With r2SCAN+rVV10, we obtain for the etch step (*O)2SiF2 + HF(g) → (*O)SiF3 + *OH (HF breaking the Si-O back bond, with a neighbouring group of the surface as the proton's relay; once the site has reacted with 1 HF) on α-cristobalite SiO2(101) with 4.9 single silanols per nm² (1.63 nm² cell) (remark: not checked against measurements) an adsorption energy before reaction (negative if bound) of -0.63 eV and a reaction energy (from the separated reactants to the product) of -0.48 eV. Calculations on the [1-100] symmetric tilt grain boundary with boundary plane (11-24) in hcp Re with PBEsol + Landauer transport (remark: the same calculation in r2SCAN missed its lab check) yield a specific resistance of 1.08 fΩ m², a mean electron reflection probability of 59.7 % and a Landauer conductance per area of 0.5540 ×10¹⁵ S/m². With transition-state theory on r2SCAN+rVV10 with RPBE's prefactor, we obtain for an adsorbed Cu monomer on S-modified Co(0001) (¼ ML S) (remark: not checked against measurements; the added element's arrangement is assumed) a rate per path of hopping in the easiest direction (25 °C) of 27 s⁻¹, a rate per path of hopping in the easiest direction (100 °C) of 4300 s⁻¹, a rate per path of hopping in the easiest direction (250 °C) of 1.4e+06 s⁻¹ and a rate per path of hopping in the easiest direction (400 °C) of 3.4e+07 s⁻¹. Calculations on Sb on Be's site in wurtzite BeO (P63mc) (charge +1, no free-carrier scattering, 1e20 defects/cm³, averaged over directions) with PBEsol (partly with r2SCAN force constants) + T-matrix and Boltzmann transport (remark: the same calculation in r2SCAN missed its lab check on dopants that give free carriers) yield a lattice thermal conductivity at 300 K (with only the defect's mass change) of 184 W/(m K). With CCSD(T)//ωB97X-D3(BJ), we obtain for the homogeneous gas-phase silylation step SiCl(CH3)3 + SiH4 → CH3Si(CH3)2SiH3 + HCl (remark: not checked against measurements) a reaction enthalpy at 298 K of 117.8 kJ/mol. Calculations on Ge (Fd-3m) doped with 0.463 at.% substitutional P (2.0×10²⁰ cm⁻³) (periodic array of neutral dopants, at the undoped r2SCAN lattice, no spin-orbit coupling, conduction band edge taken at L) with r2SCAN (remark: the same calculation in HSE06 missed its lab check; the sampled k-points may miss some valleys) yield a Fermi level above the valence band edge of 0.635 eV, a rise of the absorption edge of 0.276 eV, an optical effective mass of the electrons of 0.138 m_e and a unscreened plasma energy of 1.42 eV. Calculations on a shorted PbTiO3-based FeCAP (P4mm phase, (001) orientation) with Pt(001) electrodes (17 cation planes thick, ending in PbO, fcc Pt strained to fit the film, abrupt single-domain model, with La in place of all the outermost cations at its top interface, polarized toward the top interface, at the interface that the polarization points away from) with r2SCAN+rVV10 (remark: not checked against measurements) yield an areal density of contacts from the film's O to the electrode's Pt of 6.6 per nm², a shortest length of contacts from the film's O to the electrode's Pt of 2.05 Å, a mean length of contacts from the film's O to the electrode's Pt of 2.05 Å, an areal density of contacts from the film's Pb to the electrode's Pt of 6.6 per nm², a shortest length of contacts from the film's Pb to the electrode's Pt of 2.72 Å and a mean length of contacts from the film's Pb to the electrode's Pt of 2.72 Å. Calculations on GaEt3 adsorbed on bare Ru(0001) (coverage 0.99 per nm², reacted: split into GaC2H5 (on Ru) and 2 × C2H5 (on Ru), 2 Ga-C bonds opened) with vdW-DF2 (remark: the same calculation in r2SCAN+rVV10 missed its lab check; other products may be lower) yield a reactive adsorption energy from the gas (negative if exothermic) of -1.84 eV. Calculations on gaseous Nb(NtBu)Cl⁺ (cation of: (tert-butylimido)chloroniobium) with ωB97M-V//ωB97X-D3(BJ) yield a ground-state spin multiplicity of 2. Calculations on an H atom (neighbours Ga at 1.58 Å (which has 3 O); nearest O at 2.44 and 2.61 Å) at an O vacancy holding one H (charge 0; as H on metal; the missing O was bonded to 1 In, 2 Ga and 1 Zn; nearest metals Ga at 1.8 Å, In at 2.5 Å, Ga at 2.6 Å, Zn at 2.6 Å and Zn at 3.3 Å) in low-density amorphous structure of InGaZnO4 at 5.53 grams per cubic centimetre with HSE06 on r2SCAN geometries (remark: not checked against measurements; a learned potential made the glass; it may ionize in a larger cell; this form is never the stable one in HSE06) yield an isotropic ¹H hyperfine coupling of 11.1 MHz, a principal ¹H hyperfine value (smallest in size) of 9.1 MHz, a principal ¹H hyperfine value (middle in size) of 10.0 MHz and a principal ¹H hyperfine value (largest in size) of 14.1 MHz. Calculations on the reaction Si (adatom) + Ga (top layer) → Si (top layer) + Ga (adatom) (incorporation of an adatom) on clean GaP(110) (1.25 nm² cell) with r2SCAN+rVV10 (remark: its k-points omit Γ, so the gap may be too wide) yield a highest occupied level of the slab (with Si as an adatom, relative to vacuum) of -5.47 eV, a lowest unoccupied level of the slab (with Si as an adatom, relative to vacuum) of -4.24 eV, a highest occupied level of the slab (with Si in the top layer, and the Ga atom that it displaced as an adatom nearby, relative to vacuum) of -5.37 eV and a lowest unoccupied level of the slab (with Si in the top layer, and the Ga atom that it displaced as an adatom nearby, relative to vacuum) of -3.68 eV. Calculations on the gas-phase reaction AlMe(NMe2)2 → Al(NMe2)2 + Me with a collision-limit estimate on ωB97M-V//PBE0-D3(BJ) (remark: not checked against measurements) yield a log10 of an upper bound on the high-pressure rate constant in s⁻¹ (200 °C) of -22.6, a log10 of an upper bound on the high-pressure rate constant in s⁻¹ (300 °C) of -15.5 and a log10 of an upper bound on the high-pressure rate constant in s⁻¹ (400 °C) of -10.6. With HSE06, we obtain for an O atom (bonded to 2 Si at 1.65 to 1.70 Å and 1 Hf at 2.18 Å; 4.4 Å into the amorphous HfSiO4 from the interface) in a stack of Si(001) with an overlayer of HfSiO4 (remark: one small model of the interface) an intrinsic-atomic-orbital (IAO) charge of O (ground state) of -0.86 e. Calculations on a pair of neutral N and Ni atoms in vacuum (lowest electronic state found, relative to the separate atoms) with scalar-relativistic Hartree-Fock (remark: not checked against measurements) yield an interaction energy (0.4 Å apart) of 790.8 eV, an interaction energy (0.45 Å apart) of 560.3 eV, an interaction energy (0.5 Å apart) of 392.5 eV, an interaction energy (0.6 Å apart) of 200.0 eV, an interaction energy (0.7 Å apart) of 108.6 eV and an interaction energy (0.8 Å apart) of 62.87 eV. With r2SCAN-D4//ωB97X-D3(BJ), we obtain for the gas-phase dissociative ionization e⁻ + WO2(OMe)2 → WO2(OMe) + OCH3⁺ (rearranged) + 2 e⁻ (remark: not checked against measurements) a thermochemical threshold energy at 0 K of 11.98 eV. With B2GP-PLYP-D3(BJ)//ωB97X-D3(BJ), we obtain for the gas-phase dissociation Se(NH2)(OiPr) → Se(NH2) + OiPr (remark: not checked against measurements) a bond dissociation energy at 0 K of 2.30 eV. Calculations on LaPd2Al2 (#129) (r2SCAN structure) with LAK yield a product ρλ of resistivity and mean free path (constant mean free path, along a) of 9.47 ×10⁻¹⁶ Ω m², a product ρλ of resistivity and mean free path (constant mean free path, along c) of 38.2 ×10⁻¹⁶ Ω m² and a product ρλ of resistivity and mean free path (constant mean free path, from the conductivity's mean over directions) of 12.6 ×10⁻¹⁶ Ω m². Calculations on gaseous CMe2 (name: dimethylcarbon) with r2SCAN-D4//ωB97X-D3(BJ) (remark: a ground state's spin is unsure) yield an electronic energy of the triplet relative to the singlet of -0.30 eV. Calculations on a (111) superlattice of perovskite SrTiO3 and SrZrO3 (1 and 1 cation planes in turn, stress-free, space group P21/c) with DD-PBE0 on r2SCAN+rVV10 geometries (remark: not checked against measurements) yield a theoretical band gap of 4.45 eV. Calculations on an O vacancy near the interface of m-HfO2(001) on a-SiO2 (3.4 Å into the monoclinic HfO2 from interface 1, at a site bonded to 3 Hf) with HSE06 (remark: one site in one model) yield a net spin moment (charge state -2) of 0.00 μB and a shortest distance across the vacancy, Hf-Hf (charge state -2) of 3.14 Å. Calculations on a polycrystalline fcc iridium wire with 1 nm of insulating liner (trench twice as deep as wide, 295 K, diffuse walls, grain length three times the conductor's width) with r2SCAN + a Boltzmann-Landauer line model (remark: not checked against measurements; some of the line model's inputs missed their lab checks; the functionals differ widely on the bulk resistivity) yield a resistance per length (12 nm wide trench) of 400 Ω/μm. Calculations on an Ir dopant on a Hf site (IrHf) in monoclinic hafnium oxide (#14) (charge -1) with r2SCAN (remark: such values missed their lab check, which had only other elements; the frozen core may make Hf's shifts 10 to 20% too large) yield an initial-state Hf 4f binding-energy shift from the perfect crystal (one atom 3.8 Å from the defect's centre, the higher in value of 2 sorts there) of -0.31 eV. Calculations on the reaction Si-O + HF → Si-F + H-O of one molecule with one Si-O bond in a-SiOₓ (x = 1.5, Si44O66 model) (at the bond with the lowest transition state found) with r2SCAN on r2SCAN+rVV10 geometries (remark: barely checked against measurements; the glass is a bond-switching model; probably about 0.2 eV too low, to judge by coupled cluster on molecules) yield an activation barrier (from the molecule's lowest state beside the bond) of 0.75 eV. With ωB97M-V//ωB97X-D3(BJ), we obtain for the gas-phase reaction Hf(CH3)2Cp2 + SiH(OSiH3)3 → Hf(Si(OSiH3)3)(CH3)2Cp + CpH (second reactant: a molecular model of a hydride; surface modeled: silica) (remark: not checked against measurements) a reaction enthalpy at 298 K of 211.9 kJ/mol, a Gibbs energy of reaction at 100 °C and 1 bar of 197.3 kJ/mol, a Gibbs energy of reaction at 200 °C and 1 bar of 195.0 kJ/mol, a Gibbs energy of reaction at 300 °C and 1 bar of 193.0 kJ/mol and a Gibbs energy of reaction at 400 °C and 1 bar of 191.3 kJ/mol. With ωB97M-V/SMD//B3LYP-D4, we obtain for the splitting of GeF3-OSiH3 (model cluster for the oxide of SiGe) at its Ge–O bond with OH⁻ as the etchant in aqueous medium (3 further explicit waters, etchant at 1 mol/L, associative path) (remark: this method missed its lab check) a Gibbs energy of the fourth transition state relative to the separated reactants (Ge-O breaks, 25 °C) of -98.6 kJ/mol and a Gibbs energy of the product complex relative to the separated reactants (25 °C) of -113.5 kJ/mol. With r2SCAN, we obtain for an O atom (bonded to 3 In and 1 Ga; 2.72 Å from the defect) at an O vacancy (charge 0; the missing O was bonded to 1 In and 2 Ga; nearest metals Ga at 1.6 Å, Ga at 1.6 Å, In at 2.1 Å, Zn at 3.2 Å and In at 3.2 Å) in In-Ga-Zn oxide (amorphous, 2:1:1 metal atomic ratio) (remark: such values missed their lab check; a learned potential made the glass) a quadrupole coupling C_Q of ¹⁷O of -2.53 MHz and a field-gradient asymmetry η of 0.88. With ωB97M-V//ωB97X-D3(BJ), we obtain for the gas-phase dissociative ionization e⁻ + Al(NMe2) → Al⁺ + NMe2 + 2 e⁻ (remark: not checked against measurements) a thermochemical threshold energy at 0 K of 9.46 eV. Calculations on Al(C2H5)2F on the Al/Ni-terminated (110) surface of NiAl with r2SCAN+rVV10//rev-vdW-DF2 (remark: the same calculation in rev-vdW-DF2 missed its lab check on binding energies) yield a harmonic free energy of adsorption at 10 Pa (200 °C) of -0.30 eV, a harmonic free energy of adsorption at 10 Pa (300 °C) of -0.02 eV and a harmonic free energy of adsorption at 10 Pa (400 °C) of 0.26 eV. With r2SCAN+rVV10//rev-vdW-DF2, we obtain for a layer of adsorbed CH3C on the Al-terminated γ-TiAl(110) slab (1.37 nm² cell) (remark: not checked against measurements; the surface itself rearranges; the slab's lower magnetic state isn't used) a mean formation energy per adsorbate (8.8 per nm², against CH4(g) and H2(g)) of 2.25 eV and a mean formation energy per adsorbate (9.5 per nm², against CH4(g) and H2(g)) of 2.34 eV. Calculations on *AlHCl → *AlH + *Cl over Cu(111) with rev-vdW-DF2 yield a Al-Cl distance in the transition state (breaking bond) of 3.11 Å, a magnitude of the transition state's imaginary frequency (rigid slab) of 62 cm-1, a net Bader charge on the adsorbate in the transition state of 0.40 e and a zero-point correction to the forward barrier of -0.02 eV. Calculations on gas-phase dissociative attachment (e + Rh(CO)(PH3) → PH3 + Rh(CO)⁻) with B2GP-PLYP-D3(BJ)//ωB97X-D3(BJ) (remark: not checked against measurements) yield a thermochemical threshold energy at 0 K of -0.05 eV. Calculations on the aqueous equilibrium [Co(NH3)3(H2O)3]²⁺ ⇌ [Co(NH3)3(OH)]⁺ + 2 H2O + H⁺ with LC-ωPBE-D3(BJ)/SMD//B3LYP-D4 with no outer waters and a literature proton hydration energy (remark: the same calculation in ωB97M-V/SMD missed its lab check; the method's mean absolute error on like measurements is 4.1 log units) yield a pKa at 25 °C of 6.4.